{"formula": "orthorhombic Hg3Zn2Se5", "sg": "Imm2", "xc": "HSE06 hybrid DFT", "calculated band gap [eV]": 0.63}
{"formula": "V2MoTi", "sg": "Immm", "xc": "r2SCAN meta-GGA", "volume [Å³/atom]": 14.6}
{"formula": "rhombohedral Ga3Al2N5", "sg": "R3m", "xc": "r2SCAN meta-GGA", "remark": "without LO-TO splitting", "top optical phonon [cm-1]": 831}
{"formula": "trigonal MgCdZnO3", "sg": "P-3m1", "case": "-3% uniaxial strain parallel to [0001]", "xc": "r2SCAN+D4", "volume [Å³/atom]": 10.4}
{"formula": "BaSr2Tl3S3Cl3", "sg": "Cm", "case": "-2% biaxial strain in the (001) plane", "xc": "M06-2X", "calculated smallest direct gap [eV]": 5.548}
{"formula": "CsRbSeF6", "sg": "P3m1", "xc": "r2SCAN meta-GGA", "energy of formation [eV/atom]": -2.40}
{"formula": "Pb2SnS2Se", "sg": "P3m1", "xc": "r2SCAN meta-GGA", "energy of formation [eV/atom]": -0.59}
{"formula": "cubic WO2", "sg": "Fm-3m", "case": "at 15 GPa", "xc": "WC", "density of states within about 0.2 eV of the Fermi level [states/eV per atom]": 1.352, "mean Fermi velocity [10⁵ m/s]": 2.201}
{"formula": "Pd2Au", "sg": "I4/mmm", "xc": "DFT (PBEsol)", "resistivity times mean free path, ρλ (in the basal plane) [10⁻¹⁶ Ω m²]": 6.907, "resistivity times mean free path, ρλ (along c) [10⁻¹⁶ Ω m²]": 7.713}
{"formula": "rhombohedral Mg2ScNbO6", "sg": "R3", "xc": "MVS", "hole mass (harmonic mean over directions) [m_e]": 2.044}
{"formula": "Y2AgSi", "sg": "Amm2", "xc": "r2SCAN meta-GGA", "phonon-limited resistivity at 300 K [μΩ cm]": 46.4}
{"formula": "trigonal Zr2MoSe3Te3", "sg": "P3m1", "xc": "HSE06 hybrid DFT", "calculated band gap [eV]": 0.00}
{"formula": "cubic PbCl3", "sg": "Fm-3m", "xc": "HSE06 hybrid DFT", "density [g/cm³]": 3.349, "mean distance to the nearest neighbour [Å]": 2.577, "lattice constant a [Å]": 10.75, "mean distance from Cl to its nearest neighbour [Å]": 2.540}
{"formula": "Ge2Si", "sg": "Imma", "xc": "GFN1-xTB (tight binding)", "volume [Å³/atom]": 23.5}
{"formula": "monoclinic Ga5P2AsBi2", "sg": "C2", "xc": "DFT (PBEsol)", "lowest optical phonon at the zone centre (negative if imaginary) [cm⁻¹]": 56.27}
{"formula": "monoclinic Na4H2O2BrCl", "sg": "Pm", "case": "-3% uniaxial strain parallel to [010]", "xc": "DFT-LDA", "energy relative to the unstrained cell [meV/atom]": 2.929, "uniaxial stress, positive in tension [GPa]": -2.171}
{"formula": "Ba2VO4", "sg": "I4/mmm", "case": "+3% biaxial strain in the (100) plane", "xc": "MACE-MPA-0 (machine-learned potential)", "lowest optical phonon at the zone centre (negative if imaginary) [cm⁻¹]": 60.42}
{"formula": "rhombohedral Ba2AuP", "sg": "R-3m", "xc": "HSE06 hybrid DFT", "remark": "doubtful", "hole mass (harmonic mean over directions) [m_e]": 2.454}
{"formula": "orthorhombic Zn3Ag", "sg": "Cmmm", "xc": "HSE06 hybrid DFT", "density of states within about 0.2 eV of the Fermi level [states/eV per atom]": 0.203, "mean Fermi velocity [10⁵ m/s]": 12.57}
{"formula": "monoclinic Ti2Nb2N3", "sg": "C2/m", "xc": "SOGGA", "calculated band gap [eV]": 0.00}
{"formula": "BaAsO3", "sg": "Fm-3m", "xc": "vdW-DF2", "remark": "without LO-TO splitting", "top optical phonon [cm-1]": 465}
{"formula": "tetragonal Sb3O4Br", "sg": "P4/mmm", "xc": "r2SCAN meta-GGA", "volume [Å³/atom]": 16.6}
{"formula": "trigonal In4Al2AsBi5", "sg": "P3m1", "xc": "r2SCAN meta-GGA", "volume [Å³/atom]": 34.7}
{"formula": "cubic Fr2CsAuF6", "sg": "Fm-3m", "xc": "DFT-LDA", "remark": "doubtful: it includes the strain energy of another functional's geometry", "energy of formation [eV/atom]": -2.16}